Calculated properties

formula  space group  case  method  remark  result
WMoSe2Te2  P-6m2  -  rev-vdW-DF2  -  theoretical band gap Eg 0.76 eV
Ge2MoCrTe6  -  two-dimensional crystal, +2% in-plane uniaxial strain perpendicular to the shortest lattice vector, other dimensions fixed  rVV10  -  VBM depth below vacuum 5.17 eV
YAgOS  I-4m2  -  PBE  -  atomic volume 18.3 A^3/atom
TaW4Mo3  Cmmm  -  r2SCAN  -  lattice parameter a 3.182 Å; unit-cell parameter b 4.514 Å; lattice constant c 17.93 Å; mass density 15.53 g/cm³; avg. NN distance rNN 2.734 Å
MgNiTi2O6  R3, No. 146  -  rigid-ion Morse (force field)  -  G_Hill 81.05 GPa; E_Hill 209.7 GPa; C11 330.7 GPa; C12 131.1 GPa; C13 84.86 GPa; C33 277.7 GPa
VMn2Si  Fm-3m, No. 225  -  r2SCAN  doubtful  average DOS within approximately ±0.2 eV of the Fermi level 0.507 states/eV per atom; mean Fermi velocity ⟨vF⟩ 2.663 10⁵ m/s; spin polarization near the Fermi level -5.52 %; G_Hill 52.30 GPa; E_Hill 134.5 GPa; C11 120.6 GPa
CdHgZn2S4  Cm, No. 8  (100) plane strained biaxially by -3%, remaining dimensions unchanged  PBEsol  -  theoretical smallest valence-to-conduction band gap at the same k-point 0.860 eV
pretulite (scandium phosphate)  -  uniaxial ε_[110] = +1.5%, ε⊥ = 0  PBEsol  -  energy relative to the unstrained structure 1.130 meV atom⁻¹; uniaxial stress (tension positive) 2.884 GPa